{"formula": "diamond-cubic Ge", "sg": "Fd-3m", "case": "interstitial Ti, at the measured lattice, charge +1, spin 3/2, about Td symmetry", "xc": "PBEsol on HSE06 geometries", "spin population summed over all Ge atoms [electrons]": 1.52, "spin population summed over all Ti atoms [electrons]": 1.48}
{"formula": "zirconium interfacial diffusion at the coincidence-lattice interface of Cu(111) against Si₃N₄(0001) in its β phase", "case": "9:1 lattice match, 0° rotation, strains of -0.3% and -0.3% in Si₃N₄", "xc": "DFT-PBEsol", "remark": "the same calculation in r2SCAN missed its lab check; an idealized interface", "ΔE_sub of Zr relative to the most stable Zr state there [eV]": 0.28, "ΔE of the Zr interstitial or interstitialcy vs. the most stable Zr configuration there [eV]": 0.51}
{"formula": "short-circuited Ta(111)/wurtzite Al₀.₈₆Sc₀.₁₄N(0001)/Ta(111) capacitor", "case": "bcc tantalum constrained to the film's in-plane cell, ordered alloy 8 cationic layers thick with minority cations along zigzag chains, one domain, sharp interfaces", "xc": "r²SCAN+rVV10", "remark": "not checked against measurements", "minor principal strain imposed on the electrode to fit the film (positive in tension) [%]": 3.7, "maximum principal strain of the electrode matched to the film (tensile positive) [%]": 4.0}
{"formula": "reaction Al(acac)I* → AlI* + acac* on Al-terminated NiAl(100)", "case": "acac: acetylacetonate", "xc": "optB88-vdW//rev-vdW-DF2", "remark": "the same calculation in rev-vdW-DF2 missed its lab check", "ETS − EIS, with the adsorbed reactant as initial state [eV]": 0.98}